formula & space group & method & net magnetic moment μ [μB/atom] \\
\hline
monoclinic Hf2VN4 & C2/m & r2SCAN & 0.00 \\